Formula; Space group; System; Theory; Remark; Result
Y-substituted Ga0.75Sc0.25N in the rocksalt structure (Y cation-site fraction 12.5%); -; stress-free, one quasi-random Ga30Sc12Y6N48 cell; HSE06 on r²SCAN+rVV10 geometries; the same calculation in r2SCAN+rVV10 missed its lab check; ΔE vs. wurtzite (B4) 407.3 meV per formula unit
isolated neutral Si–Cs diatomic system; -; lowest electronic state found, relative to the separate atoms; scalar-relativistic r²SCAN; not checked against measurements; "pair interaction energy at an interatomic distance of 0.6 Å 842.4 eV; pair interaction energy at an interatomic distance of 0.7 Å 513.7 eV; pair interaction energy at an interatomic distance of 0.8 Å 324.1 eV; pair interaction energy at an interatomic distance of 0.9 Å 215.8 eV; pair interaction energy at an interatomic distance of 1 Å 149.9 eV; pair interaction energy at an interatomic distance of 1.1 Å 106.5 eV"
SrTiO3 (perovskite, 4 f.u. cell, 1 Hf in place of Ti); -; (001) film at +1% biaxial strain, space group P1; DFT-PBEsol; "not checked against measurements; for one orientation of the dopants"; "lowest zone-center optical phonon frequency of the 20-atom cell without LO-TO splitting 48 cm^-1; highest zone-centre optical phonon frequency in the 20-atom cell without LO-TO splitting 820 cm^-1"
monoclinic ZrO2(-111) hydroxylated to 4.5 bridged OH groups/nm²; -; "surface Zr atom (bonded to 6 O, and to Cl of the adsorbate; 1.6 Å below the adsorbate-free surface's top heavy atom; one of 2 alike) beside intact adsorbed HfCl4, coverage 0.75 per nm²"; r²SCAN ΔSCF on r²SCAN+rVV10 geometries; "its lab check passed, but had no case like this; a bond of the surface opens; less sure for a transition metal in a compound"; "E_B(Zr 3d5/2) − E_B(substrate Zr 3d5/2) 0.13 eV; initial-state term of ΔE_B(Zr 3d5/2) relative to the substrate line 0.10 eV; final-state relaxation term in BE(Zr 3d5/2) − BE(substrate Zr 3d5/2) 0.03 eV"
reaction Mo((CH3)3CN)2Cl2* + Zn(C2H5)2* → Mo((CH3)3CN)2Cl* + Zn(C2H5)2Cl* on Mo(110); -; -; rev-vdW-DF2; "this method missed its lab check; close to its periodic image, so may depend on the cell's size; the barrier may be far too high, as the path may not begin at the reactant's lowest pose; only an estimate, as no saddle converged; a reactant or product has no intact minimum"; activation energy E_a (reference: reactants adsorbed separately) 1.19 eV
gas-phase reaction e + GeHFCl → GeHCl + F⁺ + 2e; -; -; CCSD(T)//ωB97X-D3(BJ); not checked against measurements; thermochemical reaction threshold ΔE(0 K) 21.13 eV
monoclinic HfO2; #14; Co_Hf defect, charge -1, spin 2, about C1 symmetry, nucleus: Co with 5 O at 1.92 to 2.26 Å, part of the defect and with the most spin; r²SCAN on HSE06 geometries; -; spin density integrated over the atom's Voronoi cell 3.068 electrons
elementary step Ti(CH3)Cl* + * → TiCl* + CH3* on Al-terminated Al3Ti(110); -; -; rev-vdW-DF2; -; "Ti-C bond length in the transition state (breaking bond) 3.72 angstrom; absolute value of the transition-state imaginary frequency, frozen slab 22 cm^-1; Q_ads^TS (Bader, net) -0.37 e; ZPE correction to the forward barrier 0.00 eV"
TiC; #225; vacancy-assisted nickel migration, on C's site, paired with a vacancy of C, rich limits set by the pure elements or spontaneous vacancies, ignoring other compounds; PBEsol on r²SCAN geometries; "the same calculation in r2SCAN missed its lab check; diffusion in real samples may be far faster"; "Ti-rich activation energy for diffusion via equilibrium vacancies 2.08 eV; C-rich activation energy for diffusion via equilibrium vacancies 2.75 eV"
iridium adatom on silver (111); -; -; transition-state theory on r²SCAN+rVV10; "this method missed its lab check on barriers; only a scale, as the barrier is under 3 kT"; "hop frequency per pathway in the easiest direction at 25 °C 4.1e+11 s⁻¹; hop frequency per pathway in the easiest direction at 100 °C 5.3e+11 s⁻¹; hop frequency per pathway in the easiest direction at 250 °C 7.3e+11 s⁻¹; hop frequency per pathway in the easiest direction at 400 °C 8.7e+11 s⁻¹"
non-crystalline In–Ga–Zn oxide with [In]:[Ga]:[Zn] = 2:3:1; -; "O atom (neighbours Ga at 1.86 Å (which has 4 O), Ga at 1.87 Å (4 O), Ga at 1.88 Å (3 O); 3.61 Å from the defect) at an O vacancy holding one H (charge 0; as H on metal; the missing O was bonded to 1 In, 1 Ga and 1 Zn; nearest metals In at 1.9 Å, Zn at 2.1 Å, Ga at 2.3 Å, In at 3.3 Å and In at 3.4 Å)"; DFT-r2SCAN; "a learned potential made the glass; it may ionize in a larger cell; this form is never the stable one in HSE06"; "s-orbital spin population in the atom's PAW sphere 0.006 electrons; p-projected spin density integrated over the atomic PAW sphere 0.037 electrons"
SiGe (space group F-43m) doped with N to 1.5×10²¹ cm⁻³ (6.25% substitution of Ge); -; ordered alloy, periodic array of neutral dopants, at the undoped r2SCAN lattice, site symmetry 3m, no spin-orbit coupling; HSE06 on r²SCAN geometries; "not checked against measurements; another form is close in energy, and other methods may prefer it"; "doping-induced shift of the lowest level of the split valence band edge (minority spin) -0.146 eV; spectral weight of the lowest-energy component of the split valence band maximum in the minority-spin channel 55 %; shift due to doping of the second-lowest minority-spin level arising from the splitting of the valence band maximum (VBM) -0.041 eV; spectral weight of the next-to-lowest minority-spin level formed by the splitting of the top of the valence band 24 %"
amorphous In-Ga-Zn oxide (In:Ga:Zn = 5:1:3); -; "O atom (bonded to 2 In and 1 Ga; 1.73 Å from the defect) at an O vacancy holding two H (charge +2; as one H on metal and a hydroxyl; the missing O was bonded to 2 In and 1 Zn; nearest metals In at 2.0 Å, In at 2.1 Å, Zn at 2.3 Å, In at 3.2 Å and Zn at 3.3 Å)"; HSE06 on r²SCAN geometries; "such values missed their lab check; a learned potential made the glass"; oxygen-17 quadrupolar coupling C_Q 3.18 MHz
Si–O bond cleavage in Si(OSiH3)2(OCH3)-OSiH3 (a cluster model of SiO2) by HF together with H3O⁺ in aqueous solution; -; 3 further explicit waters, etchant at 1 mol/L, its parts already together, associative path; ωB97M-V/SMD//B3LYP-D4; this method missed its lab check; "Gibbs free energy of activation ΔG‡ at 25 °C for the greatest climb from the reactants or any previously reached minimum 61.8 kJ mol⁻¹; log10 of the Eyring rate constant per bond (s⁻¹) at 25 °C and 1 M preassociated etchant 2.0"
gaseous Co(EtCp)2⁻; -; triplet, anion of: bis(ethylcyclopentadienyl)cobalt; ωB97X-D3(BJ); -; "shortest centre–ligand Co–C bond distance 2.241 angstrom; maximum Co–C distance (central atom to ligand) 2.279 angstrom; EtCp-Co-EtCp angle 180 degrees"
amorphous In-Ga-Zn oxide (In:Ga:Zn = 2:1:1); -; "O atom (bonded to 3 In and 1 Zn; 2.87 Å from the defect) at interstitial H (charge -1; as a hydroxyl; nearest metals In at 2.5 Å, Zn at 2.5 Å, In at 2.6 Å, In at 2.6 Å and Zn at 2.7 Å)"; HSE06 on r²SCAN geometries; "such values missed their lab check; a learned potential made the glass; metals trap two of the electrons, and in HSE06 such forms are almost never as stable as charge +1"; oxygen-17 quadrupolar coupling C_Q 3.06 MHz
gas-phase reaction Ge(OSiMe3)4 → Ge(OSiMe3)3 + OSiMe3; -; -; a collision-limit estimate on ωB97M(2)//PBE0-D3(BJ); not checked against measurements; "log10(k∞,max/s⁻¹) at 200 °C -31.9; log10(k∞,max/s⁻¹) at 300 °C -22.7; log10(k∞,max/s⁻¹) at 400 °C -16.3"
FeSi-type PtAl; -; -; PBEsol + Boltzmann transport; the same calculation in r2SCAN missed its lab check; "resistivity due to electron-phonon scattering at 295 K 23.7 μΩ cm; resistivity due to electron-phonon scattering at 373 K 30.2 μΩ cm; resistivity due to electron-phonon scattering at 673 K 53.1 μΩ cm"
F-covered HfN(100) surface with Hf/N termination (atomic F adlayer); -; 1.03 nm² cell; rev-vdW-DF2; "not checked against measurements; the surface itself rearranges; the program warned about an electronic state; may be far too high, as forms that rebuild the surface were set aside"; average formation energy per adsorbate at a coverage of 19.5 nm⁻², relative to gas-phase F2 -4.14 eV
hydrogen-doped SnO2 (P42/mnm) with [H_O] = 5.7×10²⁰ cm⁻³ (1.04% of that sublattice); -; periodic array of neutral dopants, at the undoped r2SCAN lattice, no spin-orbit coupling; LAK on r²SCAN geometries; the same calculation in HSE06 missed its lab check; "theoretical band-gap change ΔE_g for jellium electron doping of the pure host to the same carrier concentration -0.001 eV; increase in the absorption threshold energy on adding the same number of electrons to the undoped host in jellium 0.991 eV; optical mass m_opt with the donors replaced by host atoms and jellium at the same free-electron count 0.350 m0; unscreened plasma frequency of the undoped host with the same number of electrons in a jellium background 1.50 eV"
amorphous TiO2 surface bearing 4.1 OH groups per nm²; -; "reaction O-H* + HfCl4 → O-HfCl3* + HCl at a full inhibitor layer of acetic acid (bound by AcOH + OH* → C2H3O2* + H2O; 4.1 per nm²), less one molecule per cell,, 1.46 nm² cell, gas at 10 Pa"; transition-state theory on r²SCAN+rVV10; "not checked against measurements; one patch of a glass that a learned potential made; with estimated vibrations"; "log10 of the rate coefficient for desorption of the gaseous product in s⁻¹ at 250 °C 13.0; base-10 logarithm of the reactive sticking coefficient, 250 °C 0.0"
a free-standing (111) film of 5 cation layers cut from polar orthorhombic (Pca21) Hf0.5Zr0.5O2; -; polar axis c, Hf and Zr in alternate planes, at +3% biaxial strain, bare; r²SCAN on r²SCAN+rVV10 geometries; "not checked against measurements; includes the effect of the field from its faces' net charge"; "(E_slab − N·E_bulk)/(2A), with E_bulk at the same strain as the slab 1.444 J/m^2; energy relative to the unstrained bulk monoclinic (P21/c) phase 538.6 meV per cation"
hydrolytic Si–N scission mediated by aqueous H3PO4 in a SiH(OH)2-NHSiH3 cluster representing silicon nitride; -; 3 further explicit waters, etchant at 1 mol/L, associative path; PBE0-D3(BJ)/SMD//B3LYP-D4; "this method missed its lab check; ωB97M-V's Si-N barriers are far below those from measured etch rates"; "Gibbs free energy of activation ΔG‡ at 25 °C for the greatest climb from the reactants or any previously reached minimum 42.9 kJ mol⁻¹; decadic logarithm of the Eyring–Polanyi rate per bond in s⁻¹ at 25 °C with etchant at 1 mol dm⁻³ 5.3"
OH-terminated α-cristobalite SiO2(101) with 4.9 single Si-OH groups per nm²; -; "band of the bend of CH bonded to two C and Hf (mixed with the rock of CH3 bonded to N; the 3rd highest in wavenumber of 6 such; 2 modes per cell) at the reacting site after the step O-H* + HfCp(NMe2)3 → O-Hf(C5H5)(NMe2)2* + HNMe2, 1.6 nm² cell"; rev-vdW-DF2; "not checked against measurements; the product may have lower forms"; IR intensity per cell with the field normal to the surface 1.2 km/mol